Calculated properties

With RPBE//rev-vdW-DF2, we obtain for the H-elimination step cyclo[C(CH2CH3)CH2CH2CH2CH2CH2]* → cyclo[C(CH2CH3)CH2CH2CH2CH2CH]* + H* on an Mo(321) slab (remark: not checked against measurements) a reaction energy E_rxn, non-interacting separate adsorbates of -0.59 eV.

Calculations on cyclo[C(C(C)(CH3))CHCC(CH2)CHCH](ads) → cyclo[C(C(C)(CH3))CCC(CH2)CHCH](ads) + H(ads) on Ru(0001) with optB88-vdW//rev-vdW-DF2 (remark: not checked against measurements) yield a reaction energy E_rxn, non-interacting separate adsorbates of 0.18 eV.